Ti4InSiN2 in P-6m2; DFT (r2SCAN); permittivity at 633 nm (ε1): 3.5; permittivity at 633 nm (ε2): 21
Zr4ZnSi in P4/mcc; DFT (r2SCAN); permittivity at 633 nm (ε1): -2.6; permittivity at 633 nm (ε2): 19